Calculated properties

We ran rev-vdW-DF2//r2SCAN+rVV10 on the etch step (*CH2)Si(CH3)3 + HF(g) → *CH3 + SiF(CH3)3(g) (HF breaking the last Si-C back bond) on α-cristobalite SiO2(101) with 4.9 single silanols per nm² (1.63 nm² cell) (remark: r2SCAN+rVV10 missed its lab check on barriers) and found that its barrier height ΔE‡ above the adsorbed pre-reaction complex is 1.30 eV, its energy of the transition state with respect to the infinitely separated reactants is 0.67 eV and its activation energy of the reverse reaction starting from the adsorbed products is 2.45 eV. We ran r2SCAN+rVV10 on the etch step (*Ge)(*GeH)2GeI + I(g) → (*GeH)2GeI2 + *Ge• (I• breaking the Ge-Ge back bond) on (110) surface of germanium with one H atop every top-layer Ge atom (cell area 1.36 nm²) (remark: this method missed its lab check on barriers; semilocal DFT tends to lower or remove radicals' barriers) and found that its barrier height measured from the adsorbed state is 0.45 eV and its reverse activation energy is 0.46 eV. We ran HSE06-D3(BJ)//r2SCAN+rVV10 with a ωB97M-V cluster correction on the etch step (*Si)2(*SiCl)SiCl + CF3(g) → (*Si)(*SiCl)SiCl(CF3) + *Si• (CF3• breaking the Si-Si back bond) on silicon (100) surface in the 2×1 reconstruction with one chlorine atom at each end of every dimer (in-plane cell area of 1.18 nm²) (remark: r2SCAN+rVV10 missed its lab check on barriers; a higher saddle may lie on the way; a lower path may exist; semilocal DFT tends to lower or remove radicals' barriers) and found that its barrier height ΔE‡ above the adsorbed pre-reaction complex is 1.06 eV, its energy of the transition state with respect to the infinitely separated reactants is 0.95 eV, its reverse activation energy is 0.98 eV and its overall barrier height (largest energy of any state relative to any preceding state) is 1.06 eV. When the reaction N-H* + Ti(OMe)4 → N-Ti(OMe)3* + MeOH (first ligand exchange) on β-Si3N4(0001) surface with 6.0 NH2/nm² and 6.0 NH/nm² (simulation cell of area 1.50 nm²) is calculated with rev-vdW-DF2//r2SCAN+rVV10 (remark: r2SCAN+rVV10 missed its lab check on barriers), the intrinsic activation energy (adsorbed state to transition state) is 0.65 eV, the barrier height measured from the separated reactants is -0.09 eV, the reverse barrier height measured from the adsorbed product state is 0.25 eV and the effective barrier with desorption included (largest climb from any state to a later one along the reaction path) is 0.90 eV. When the ligand transfer F* + AlCl(CH3)2 → CH3* + AlFCl(CH3), which hands CH3 to a top Al atom (originally bonded to 3 O and 3 F; already with 1 CH3 in place of as many F) on fluorinated α-Al2O3(0001), with 15.3 F per nm² (1.37 nm² cell) is calculated with rev-vdW-DF2//r2SCAN+rVV10 (remark: r2SCAN+rVV10 missed its lab check on barriers; a lower path may exist; a surface atom is also pulled from its site; other bonds change too), the barrier height measured from the adsorbed state is 1.63 eV, the ETS − E_separated reactants is 1.24 eV and the activation energy of the reverse reaction, measured from the adsorbed products is 0.96 eV. When the reaction SiCl3* → SiCl2* + Cl* (further dissociation; following Si2Cl6 → SiCl3* + SiCl3*; the grafted Si is bonded to one O of the surface; SiCl3 = trichlorosilyl) on uncovered (10-10) face of ZnO in the wurtzite structure (surface supercell of 1.34 nm²) is calculated with rev-vdW-DF2//r2SCAN+rVV10 (remark: not checked against measurements), the activation barrier is 0.41 eV and the reverse activation energy is 1.11 eV. We ran RPBE//r2SCAN+rVV10 on the reaction SiH2Cl* → SiHCl* + H* (decomposition of an adsorbed fragment; the group's H moves to a surface Si atom that is three or more bonds from its site, and its Si atom bonds to a surface Si atom that is two bonds from its site) at the two atoms of one dimer (Ge-SiH2Cl and Ge-Cl) on otherwise clean silicon (001)-(2×1) surface (surface supercell of 2.36 nm²) (remark: r2SCAN+rVV10 missed its lab check on barriers; a lower path may exist; may be too high, as neighbouring dimers tilt alike at a saddle; other bonds change too; the reference surface relaxed to a lower form) and found that its Ea,fwd, largest local-minimum-to-saddle rise is 1.55 eV and its reverse activation energy, taken as the largest rise from a minimum to a saddle point is 2.22 eV.